Computed values

amorphous mixed oxide of indium, gallium and zinc in the atomic proportions 2:3:1, In atom (neighbours O at 2.05, 2.07, 2.18 and 2.29 Å; nearest metal Zn at 3.18 Å; 2.23 Å from the defect) with the most spin in its sphere at an O vacancy with one H 3.4 Å away (charge 0; as H on metal; the missing O was bonded to 2 In and 2 Ga; the metals nearest to the vacant site are In at 2.2 Å, In at 2.3 Å, Zn at 2.4 Å, In at 2.7 Å and Ga at 3.2 Å); HSE06 on r2SCAN geometries (remark: not checked against measurements; a learned potential made the glass; this method's Ga and In couplings were 30 to 70% too small in two measured radicals; the isotropic part lacks core polarization; this form is never the stable one in HSE06); A_iso(¹¹⁵In): 2706 MHz; ¹¹⁵In hyperfine interaction along the principal axis of weakest coupling: 2648 MHz; intermediate-magnitude principal value of the ¹¹⁵In hyperfine tensor: 2651 MHz; ¹¹⁵In A-tensor principal value (largest by absolute value): 2819 MHz
a-InGaZnO4 at a low density of 5.53 g/cm³, In atom (neighbours O at 2.05, 2.10, 2.15 and 2.20 Å; H at 2.01 Å; nearest metal Zn at 2.97 Å; 2.01 Å from the defect) at an O vacancy holding one H (charge 0; as H on metal; the missing O was bonded to 1 In and 2 Zn; nearest metals Zn at 1.5 Å, Zn at 2.2 Å, In at 2.3 Å, Ga at 3.0 Å and Zn at 3.4 Å); LAK on r2SCAN geometries (remark: not checked against measurements; a learned potential made the glass; it may ionize in a larger cell; the isotropic part lacks core polarization; this form is never the stable one in HSE06); A_iso(¹¹⁵In): 560 MHz; ¹¹⁵In hyperfine interaction along the principal axis of weakest coupling: 530 MHz; intermediate-magnitude principal value of the ¹¹⁵In hyperfine tensor: 533 MHz; ¹¹⁵In A-tensor principal value (largest by absolute value): 616 MHz